DFT results

SevenNet-0 (machine-learned potential) gives TiNi2 [Cmcm] (+1% uniaxial strain along [010]) (remark: without LO-TO splitting) a highest-frequency Γ mode without LO–TO splitting of 276 cm^-1.